HSE06 + one-dimensional multiphonon theory gives As on O's site in monoclinic HfO2 [P21/c] (on the O site with 4 Hf neighbours at a mean 2.20 Å, net spin 1 μB at charge +4 and 0 μB at charge +3) (remark: it has rearranged away from the named sites; one charge is never the lowest (negative U); an unsure charge correction; the host also self-traps holes; the repulsion is overstated; depends on where the coupling is taken; such values missed their lab check badly, and real capture can be far faster) a direct multiphonon capture cross-section at 300 K (hole capture at charge +3) of 1.5e-23 cm², a direct multiphonon capture cross-section at 450 K (hole capture at charge +3) of 2.6e-22 cm², a direct multiphonon capture coefficient at 300 K (hole capture at charge +3) of 9.8e-17 cm³/s and an activation energy of the capture cross-section near 300 K (hole capture at charge +3) of 0.19 eV.
DD-r2SCAN + one-dimensional multiphonon theory with HSE06 coupling gives Sb at the N position (Sb_N) in β-silicon nitride (N site type: 3 × Si at mean 1.74 Å, spin polarization 1 μB at q = +3 and 0 μB at q = +2, metastable minimum used for q = +2) (remark: it has rearranged away from the named sites; the repulsion is overstated; such values missed their lab check badly, and real capture can be far faster) a direct multiphonon capture cross-section at 300 K (hole capture at charge +2) of 4.9e-22 cm².
r2SCAN + one-dimensional multiphonon theory with HSE06 coupling gives a vacancy of Ga in β-Ga2O3 [C2/m] (on the Ga site with 4 O neighbours at a mean 1.84 Å, net spin 2 μB at charge +1 and 1 μB at charge 0) (remark: the same atoms are lower as another defect; one charge is never the lowest (negative U); the spin is unsure; from an extrapolated curve; other routes probably dominate; such values missed their lab check badly, and real capture can be far faster) a direct multiphonon capture cross-section at 300 K (electron capture at charge +1) of 3.6e-20 cm².
r2SCAN + one-dimensional multiphonon theory with HSE06 coupling predicts that interstitial Ru in wurtzite GaN [P63mc] (net spin 0 μB at charge +2 and 1 μB at charge +1) (remark: one charge is never the lowest (negative U); such values missed their lab check badly, and real capture can be far faster) has a direct multiphonon capture cross-section at 300 K (hole capture at charge +1) of 2.3e-22 cm².
HSE06 + one-dimensional multiphonon theory gives a Ti–vacancy defect pair (Ti_Si–Vac_C) in 4H-silicon carbide [P63mc, #186] (C_h–Si_k site pair, total magnetization 1 μ_B (q = +1) and 0 μ_B (q = 0)) (remark: the spin is unsure; such values missed their lab check badly, and real capture can be far faster) a direct multiphonon capture cross-section at 300 K (hole capture at charge 0) of 1.3e-19 cm², a direct multiphonon capture cross-section at 150 K (hole capture at charge 0) of 8.1e-20 cm², a direct multiphonon capture cross-section at 450 K (hole capture at charge 0) of 2.7e-19 cm², a direct multiphonon capture coefficient at 300 K (hole capture at charge 0) of 1.2e-12 cm³/s and an activation energy of the capture cross-section near 300 K (hole capture at charge 0) of 0.04 eV.
HSE06 + one-dimensional multiphonon theory predicts that S at the O position (S_O) in monoclinic IGZO [P2/m, #10] (cation-ordered structure, O site coordinated by 2 Ga + 2 Zn, average distance 2.03 Å, total magnetic moment 1 μB for q = +1 and 0 μB for q = 0, metastable configuration for q = 0) (remark: one charge is never the lowest (negative U); other routes probably dominate; depends on where the coupling is taken; such values missed their lab check badly, and real capture can be far faster) has a direct multiphonon capture cross-section at 300 K (electron capture at charge +1) of 3.9e-21 cm², a direct multiphonon capture cross-section at 150 K (electron capture at charge +1) of 3.1e-22 cm², a direct multiphonon capture cross-section at 450 K (electron capture at charge +1) of 4e-20 cm², a direct multiphonon capture coefficient at 300 K (electron capture at charge +1) of 9.1e-14 cm³/s and an activation energy of the capture cross-section near 300 K (electron capture at charge +1) of 0.14 eV.
HSE06 + one-dimensional multiphonon theory gives a vacancy–F defect pair (Vac_Si–F_i) in zinc-blende Si0.5Ge0.5 (alloy with ordered site occupancy, spin-only moment 0 μ_B at charge state +1, 1 μ_B at charge state 0) (remark: the same atoms are lower as another defect; the carrier changes its orbital on the way; such values missed their lab check badly, and real capture can be far faster) a direct multiphonon capture cross-section at 300 K (hole capture at charge 0) of 6.3e-15 cm², a direct multiphonon capture cross-section at 150 K (hole capture at charge 0) of 3e-15 cm², a direct multiphonon capture cross-section at 450 K (hole capture at charge 0) of 7.3e-15 cm², a direct multiphonon capture coefficient at 300 K (hole capture at charge 0) of 1.1e-07 cm³/s and an activation energy of the capture cross-section near 300 K (hole capture at charge 0) of 0.02 eV.
HISS + one-dimensional multiphonon theory with HSE06 coupling predicts that As on Si's site next to C on Si's site in diamond cubic Si [Fd-3m] (net spin 0 μB at charge +1 and 1 μB at charge 0) (remark: the pair isn't bound at some charges; from an extrapolated curve; near or past the s-wave limit, so it only shows fast capture; such values missed their lab check badly, and real capture can be far faster) has a direct multiphonon capture cross-section at 300 K (electron capture at charge +1) of 2.9e-13 cm².